When ZrTaNbON4 (Cmc2_1) is calculated with SCAN, the formation energy is -1.71 eV/atom.

We ran r²SCAN0 on Ca9Hg11O20 (P-1) (remark: without LO-TO splitting) and found that its maximum zone-center phonon frequency (no LO-TO splitting) is 758 cm-1.